{"compound": "a-InGaZnO4 model prepared by cooling at 270 K/ps", "system": "O atom (bonded to 1 In and 2 Ga; 2.28 Å from the defect) at an O vacancy holding two H (charge +2; as one H on metal and a hydroxyl; the missing O was bonded to 1 In, 1 Ga and 2 Zn; nearest metals Ga at 1.8 Å, In at 2.1 Å, Zn at 2.4 Å, Zn at 2.5 Å and In at 3.5 Å)", "method": "HSE06 on r2SCAN geometries", "remark": "such values missed their lab check; a learned potential made the glass; the sign means little, as η is near 1", "C_Q(¹⁷O) [MHz]": 3.80}
{"compound": "a-SiO2 with a surface OH coverage of 4.1 per nm²", "system": "inhibitor layer of butyltrihydroxysilane (bound by Si(nBu)(OH)3 + H* → SiC4H11O2* + H2O), 1.45 nm² cell", "method": "ωB97M-V//r2SCAN+rVV10", "remark": "r2SCAN+rVV10 missed its lab check on layers' densities and losses; one patch of a glass that a learned potential made; the slab has a lower form", "saturation density of molecules, until sites are exhausted or further molecules bind over 0.5 eV more weakly than the first [molecules per nm²]": 2.8}
{"compound": "the gas-phase dissociative ionization e⁻ + 1-C6H12 → CH3CH2CHCH2CHCH2 + H⁺ + 2 e⁻", "system": "parent molecule: 1-hexene", "method": "B2GP-PLYP-D3(BJ)//ωB97X-D3(BJ)", "remark": "this method's mean absolute error is over its lab check's limit", "thermodynamic energy threshold E_thr at 0 K [eV]": 17.70}
{"compound": "amorphous In-Ga-Zn-O (In:Ga:Zn = 2:1:3)", "system": "In atom (with a share of the trapped electrons; neighbours O at 2.16, 2.17, 2.23, 2.28 and 2.31 Å; nearest metal Ga at 2.87 Å; 2.14 Å from the defect) at an O vacancy (charge 0; the missing O was bonded to 2 In, 1 Ga and 1 Zn; nearest metals Ga at 1.7 Å, In at 2.1 Å, In at 2.4 Å, Zn at 2.7 Å and Zn at 2.9 Å)", "method": "r2SCAN ΔSCF", "remark": "not checked against measurements; a learned potential made the glass; it may ionize in a larger cell", "In 3d BE shift vs. mean In BE of the defect-free film [eV]": -0.68}
{"compound": "a-HfO2 with a surface OH coverage of 6.7 per nm²", "system": "reaction O-H* + MoO2Cl2 → O-MoO2Cl* + HCl at a full inhibitor layer of aniline (bound by aniline + OH* → C6H6N* + H2O; 4.2 per nm²), less one molecule per cell,, 1.19 nm² cell, gas at 10 Pa", "method": "transition-state theory on rev-vdW-DF2//r2SCAN+rVV10", "remark": "not checked against measurements; a higher saddle may lie on the way; one patch of a glass that a learned potential made; with estimated vibrations", "Arrhenius activation energy at 400 °C, relative to the adsorbed state [eV]": 1.03, "log10(k/s⁻¹) from the adsorbed state at 400 °C": 5.5, "log10 of the reaction probability per surface collision at 400 °C": -6.4}
{"compound": "TiN", "space_group": "Fm-3m", "system": "in tension along [221], other stresses relaxed", "method": "r2SCAN meta-GGA", "elastic strain energy per atom under a tensile strain of 1% [meV/atom]": 1.4, "elastic strain energy per atom under a tensile strain of 2.5% [meV/atom]": 8.5, "elastic strain energy per atom under a tensile strain of 5% [meV/atom]": 32.5, "elastic strain energy per atom under a tensile strain of 7.5% [meV/atom]": 70.4, "elastic strain energy per atom under a tensile strain of 10% [meV/atom]": 120.3, "elastic strain energy per atom under a tensile strain of 12.5% [meV/atom]": 180.1}
{"compound": "cleavage of free CrOCl3⁺ into CrCl3 and O with the charge retained on the O fragment", "method": "ωB97M-V//ωB97X-D3(BJ)", "remark": "not checked against measurements; unsure, as CCSD(T) disagrees; the double hybrid and the other functionals disagree", "energy change on dissociation at 0 K [eV]": 6.99}
{"compound": "bare tungsten(110)", "system": "Mo(CO)6 adsorbed on a full inhibitor layer of 1-hexyne (bound by BuCCH → C6H9* + ½ H2; 5.4 per nm²), less one molecule per cell,, 1.48 nm² cell", "method": "transition-state theory on optB88-vdW//r2SCAN+rVV10", "remark": "not checked against measurements; its electronic state is in doubt; with estimated vibrations", "activation energy for molecular desorption from the Arrhenius equation at 250 °C [eV]": 0.49, "common logarithm of k_des in s⁻¹ for the molecularly adsorbed species leaving intact at 150 °C": 10.5, "common logarithm of k_des in s⁻¹ for the molecularly adsorbed species leaving intact at 250 °C": 11.7, "common logarithm of k_des in s⁻¹ for the molecularly adsorbed species leaving intact at 350 °C": 12.4}
{"compound": "Mo(110) with one threefold-site O atom per two top-layer Mo atoms (2×1 periodicity)", "system": "surface Mo atom (bonded to O and 10 Mo, and to F of the adsorbate; 1.1 Å below the adsorbate-free surface's top heavy atom; one of 2 alike) beside intact adsorbed WF6, coverage 0.89 per nm²", "method": "PBEsol ΔSCF on r2SCAN+rVV10 geometries", "remark": "its lab check passed, but had no case like this", "Mo 3d5/2 core-level binding energy relative to EF (calibrated against one experimental peak) [eV]": 228.08, "Mo 3d5/2 relative binding energy (substrate line set to zero) [eV]": 0.19}
{"compound": "clean (0001) surface of ruthenium", "system": "C atom (bonded to H, 2 C and Ru; one of 5 alike) of intact adsorbed Ru(EtCp)2, coverage 0.99 per nm²", "method": "PBEsol ΔSCF on r2SCAN+rVV10 geometries", "remark": "its lab check passed, but had no case like this; at best metastable, as a reacted form is lower; the hole is probably overscreened in this small cell; a charge-transfer final state, so the main line may lie higher", "C 1s core-level binding energy relative to EF (calibrated against one experimental peak) [eV]": 285.25}
{"compound": "bulk Ge (Fd-3m) containing N_Ge defects at a site fraction of 1.56% (6.8×10²⁰ cm⁻³)", "system": "periodic array of neutral dopants, at the undoped r2SCAN lattice, no spin-orbit coupling, conduction band edge taken at L", "method": "LAK on r2SCAN geometries", "remark": "not checked against measurements", "calculated mean energy of the in-gap impurity band above the valence band maximum [eV]": 0.39, "calculated offset from the valence band maximum to the bottom of the in-gap dopant band [eV]": -0.03, "calculated top of the impurity band in the band gap, measured from the valence band maximum [eV]": 0.56, "degree of filling of the impurity band in the forbidden gap [%]": 50, "N contribution to the impurity band in the band gap [%]": 11, "proportion of the impurity-induced gap states on the nitrogen atom's nearest neighbours [%]": 30}
{"compound": "a-Al2O3 with a surface OH coverage of 7.2 per nm²", "system": "reaction O-H* + Mo(MeCp)(CO)2(NO) → O-Mo(CO)2(NO)* + MeCpH (Mo(MeCp)(CO)2(NO) = dicarbonyl(methylcyclopentadienyl)(nitrosyl)molybdenum) at a full inhibitor layer of acetylacetone (enol) (bound by Hacac + OH* → C5H7O2* + H2O; 3.6 per nm²), 1.11 nm² cell", "method": "optB88-vdW//r2SCAN+rVV10", "remark": "not checked against measurements; a surface atom is drawn up, over an unknown barrier; an unconfirmed saddle; one patch of a glass that a learned potential made; the slab has a lower form", "ETS − E(separated reactants) [eV]": 1.84, "transition-state energy relative to the adsorbed state [eV]": 2.62, "transition-state destabilization by the inhibitor (positive if raised), inhibited minus uninhibited surface at their respective best sites [eV]": 1.85}
{"compound": "silicon", "system": "N interstitial defect, charge +1, atom: N with 3 Si at 1.70 to 1.78 Å, part of the defect", "method": "HSE06 ΔSCF on r2SCAN geometries", "remark": "such values missed their lab check; one k-point can split like atoms by about 0.3 eV", "ΔEB(N 1s) relative to N_Si (q = -1) [eV]": 0.65}
{"compound": "H-passivated Si(001)-2×1, except at the reaction site, with a single subsurface Sb atom just below that site", "system": "reaction SiH2Cl2(g) → SiH2Cl* + Cl* (dissociative adsorption) at the two atoms of one dimer (bare Si and bare Si), 2.36 nm² cell", "method": "transition-state theory on rev-vdW-DF2//r2SCAN+rVV10", "remark": "r2SCAN+rVV10 missed its lab check on barriers", "log10 of the reaction rate per free site in s⁻¹ from the gas at 1 Torr and 400 °C": 0.8, "log10 of the reaction rate per free site in s⁻¹ from the gas at 1 Torr and 600 °C": 1.0, "log10 of the reaction rate per free site in s⁻¹ from the gas at 1 Torr and 800 °C": 1.2, "log10 of the reaction rate per free site in s⁻¹ from the gas at 1 Torr and 1000 °C": 1.3, "log10 of the rate coefficient in s⁻¹ for crossing the barrier out of the adsorbed state at 400 °C": 9.2, "log10 of the rate coefficient in s⁻¹ for crossing the barrier out of the adsorbed state at 600 °C": 9.8}
{"compound": "SiH4 adsorbed on bare tetragonal SrTiO3(001) with TiO2 termination", "system": "coverage 0.83 per nm², intact", "method": "RPBE-D3//r2SCAN+rVV10", "remark": "not checked against measurements; the real surface's reconstruction is left out", "adsorption energy (negative if bound) [eV]": -0.98}
{"compound": "4H-silicon carbide", "space_group": "P63mc", "system": "Ge replacing Si, 4H polytype, charge 0, on the Si site with 4 C at 1.89 to 1.90 Å, atom: C with 3 Si at 1.87 to 1.88 Å and 1 Ge at 1.96 Å, 2.0 Å from the defect", "method": "PBEsol ΔSCF on r2SCAN geometries", "remark": "such values missed their lab check", "ΔEB(C 1s) relative to the same site in the perfect lattice [eV]": 0.05, "C 1s core-level shift with respect to the site-averaged pristine bulk value [eV]": 0.08}